When In₂Y₄O (space group I4/mmm) is calculated with DFT (r2SCAN), the bulk modulus B_0 is 71 GPa.
When ML BiOCl supported on VSe₂ is calculated with r2SCAN+rVV10, the unrelaxed work of adhesion is 0.228 J/m2, the interfacial separation d_int is 3.33 Å, the contact work function is 5.17 eV and the vacuum-level shift ΔE_vac upon sheet adsorption is 0.0133 eV.
We ran r2SCAN+rVV10 with HSE06 band edges on ML InSe supported on Sn(101) (remark: this method failed a lab check: a barrier's change between two contacts, against spectra) and found that its Schottky barrier to the conduction band is 0.380 eV and its Schottky barrier to the valence band is 2.03 eV.
We ran r2SCAN+rVV10 on 1L-BiITe/1L-PtSeS and found that its E_b is 13.4 meV Å⁻², its interface spacing is 3.45 Å and its interface dipole (ID) is -0.195 eV.
We ran r2SCAN+rVV10 on Cr₃Te₄ in bilayer form and found that its normal stiffness is 48.9 GPa/nm, its shear stiffness is 17.5 GPa/nm and its vdW gap between facing atomic planes is 3.16 Å.
We ran r2SCAN+rVV10 on the bcc Ta(100)/cementite-type Cr₃C(001) interface and found that its work of separation (WoS) is 5.40 J/m2, its shortest interfacial contact distance is 2.32 Å and its work function of Ta minus that of Cr₃C is -0.625 eV.
When the hcp Os(101̄1)/6H SiC(101̄0) interface is calculated with r2SCAN+rVV10 (remark: this method failed a lab check: work of separation), the work of separation (WoS) is 4.22 J/m2.
When the fcc Co(111)/cubic Rb₂TeCl₆(111) interface is calculated with r2SCAN+rVV10, the shortest interfacial contact distance is 2.31 Å and the dipole-induced potential shift at the interface is 0.529 eV.
When the InAsSb (Sb content 81.25%)/InSb heterojunction grown on InAs₀.₃₇₅Sb₀.₆₂₅(001) is calculated with HSE06 with spin–orbit coupling (remark: a layer has next to no gap), the conduction band step from InAs₀.₁₈₇₅Sb₀.₈₁₂₅ to InSb is 0.242 eV, the valence band step from InSb to InAs₀.₁₈₇₅Sb₀.₈₁₂₅ is -0.124 eV, the calculated band gap of InAs₀.₁₈₇₅Sb₀.₈₁₂₅ is -0.00460 eV and the calculated band gap of InSb is 0.113 eV.
When SrCuScTe3 (space group Cmcm) is calculated with DFT (r2SCAN), the shear modulus G is 19 GPa and the Young's modulus E is 49 GPa.
When the bcc Na(110)/tetragonal Nb₃Si₂(110) interface is calculated with r2SCAN+rVV10, the shortest interfacial contact distance is 3.04 Å and the work function of Na minus that of Nb₃Si₂ is -1.59 eV.
When trigonal Pr₂O₂Se(0001) covered by trigonal Pr₂O₃(0001) is calculated with r2SCAN+rVV10 with HSE06 band edges (remark: 4f levels left out), the valence band step from Pr₂O₂Se to Pr₂O₃ is -1.62 eV and the conduction band step from Pr₂O₂Se to Pr₂O₃ is 0.574 eV.
We ran DFT (r2SCAN) on a (101̄1)-oriented surface of α-quartz-type GaAsO₄ and found that its γ_surf is 0.95 J/m2.
We ran r2SCAN+rVV10 with HSE06 band edges on monolayer WS2 on Mg(0001) (remark: this method failed a lab check: a barrier's change between two contacts, against spectra) and found that its Schottky barrier to the conduction band is 0.468 eV and its Schottky barrier to the valence band is 1.60 eV.
When the orthorhombic Fe₃Al₂Si₄(010)/orthorhombic LaYO₃(001) interface is calculated with r2SCAN+rVV10, the shortest interfacial contact distance is 1.72 Å and the dipole-induced potential shift at the interface is 1.68 eV.
We ran r2SCAN+rVV10 with HSE06 band edges on hexagonal Sr(101̄1)/tetragonal K₂MgH₄(001) (remark: this method failed a lab check: a barrier's change between two metals on one substrate) and found that its Schottky barrier to the conduction band is 1.42 eV and its Schottky barrier to the valence band is 3.18 eV.
We ran r2SCAN+rVV10 with HSE06 band edges on fergusonite NdNbO₄(221̄) covered by rhombohedral Bi₂Te₃(0001), fit 2 (remark: 4f levels left out) and found that its valence band step from NdNbO₄ to Bi₂Te₃ is 2.14 eV and its conduction band step from NdNbO₄ to Bi₂Te₃ is -2.78 eV.
We ran r2SCAN+rVV10 with HSE06 band edges on orthorhombic MoP₂(010)/orthorhombic PtO₂(110) (remark: this method failed a lab check: a barrier's change between two metals on one substrate) and found that its Schottky barrier to the conduction band is 0.777 eV and its Schottky barrier to the valence band is 1.34 eV.
When 1L-PbI₂/1L-BiTeCl is calculated with r2SCAN+rVV10, the E_b is 8.27 meV Å⁻² and the interface spacing is 3.49 Å.
When R-3m KHoS2(0001) on Pnma TlF3(101) is calculated with r2SCAN+rVV10, the work of separation (WoS) is 1.09 J/m2, the shortest interfacial contact distance is 2.56 Å and the dipole-induced potential shift at the interface is -5.15 eV.
When tetragonal ThOTe(001) covered by orthorhombic CaNb₂O₄(100) is calculated with r2SCAN+rVV10 with HSE06 band edges, the valence band step from ThOTe to CaNb₂O₄ is 0.435 eV and the conduction band step from ThOTe to CaNb₂O₄ is 1.99 eV.
When the orthorhombic NiSi(111)/chalcopyrite ZnSnSb₂(110) interface is calculated with r2SCAN+rVV10 (remark: this method failed a lab check: work of separation), the work of separation (WoS) is 1.75 J/m2.
We ran r2SCAN+rVV10 on R-3m RbTmS2(0001) on Pm-3m KMgF3(100) and found that its work of separation (WoS) is 0.227 J/m2, its shortest interfacial contact distance is 2.84 Å and its dipole-induced potential shift at the interface is -0.0738 eV.
We ran r2SCAN+rVV10 on the monoclinic SrBi₂O₄(100)/monoclinic AlNbO₄(110) interface and found that its work of separation (WoS) is 0.876 J/m2, its shortest interfacial contact distance is 1.96 Å and its dipole-induced potential shift at the interface is -2.45 eV.
When Sc₃ZnN₂ (space group P6₃/mmc) is calculated with DFT (r2SCAN), the bulk modulus B_0 is 125 GPa.
When the Al₀.₆₂₅Ga₀.₃₇₅As₀.₄₃₇₅P₀.₅₆₂₅/GaPSb (Sb content 31.25%) heterojunction grown on AlAs(001) is calculated with HSE06 with spin–orbit coupling, the conduction band step from Al₀.₆₂₅Ga₀.₃₇₅As₀.₄₃₇₅P₀.₅₆₂₅ to GaP₀.₆₈₇₅Sb₀.₃₁₂₅ is 0.272 eV, the valence band step from GaP₀.₆₈₇₅Sb₀.₃₁₂₅ to Al₀.₆₂₅Ga₀.₃₇₅As₀.₄₃₇₅P₀.₅₆₂₅ is -0.687 eV, the calculated band gap of Al₀.₆₂₅Ga₀.₃₇₅As₀.₄₃₇₅P₀.₅₆₂₅ is 1.84 eV and the calculated band gap of GaP₀.₆₈₇₅Sb₀.₃₁₂₅ is 1.43 eV.
When Fm-3m Co(100) on Fm-3m MnSe(100) is calculated with r2SCAN+rVV10 with HSE06 band edges (remark: this method failed a lab check: a barrier's change between two metals on one substrate), the Schottky barrier to the conduction band is 1.07 eV and the Schottky barrier to the valence band is 1.13 eV.
When the bcc Ta(110)/tetragonal Ga₂Te₅(100) interface is calculated with r2SCAN+rVV10 (remark: this method failed a lab check: work of separation), the work of separation (WoS) is 2.44 J/m2.
When hexagonal InN(101̄0) covered by PbFCl-type NdSF(001) is calculated with r2SCAN+rVV10 with HSE06 band edges (remark: 4f levels left out), the valence band step from InN to NdSF is 0.522 eV and the conduction band step from InN to NdSF is 1.89 eV.
When the hexagonal C(0001)/chalcopyrite CaGeN₂(100) interface, fit 2 is calculated with r2SCAN+rVV10 (remark: this method failed a lab check: work of separation), the work of separation (WoS) is 0.410 J/m2.
When the monoclinic Ba₂Bi₂O₅(100)/monoclinic LuNbO₄(110) interface is calculated with r2SCAN+rVV10, the work of separation (WoS) is 0.920 J/m2, the shortest interfacial contact distance is 2.13 Å and the dipole-induced potential shift at the interface is -0.317 eV.
We ran r2SCAN+rVV10 with HSE06 band edges on Im-3m Ta(100) on P42/nmc HfO2(001) (remark: this method failed a lab check: a barrier's change between two metals on one substrate) and found that its Schottky barrier to the conduction band is 1.78 eV and its Schottky barrier to the valence band is 4.53 eV.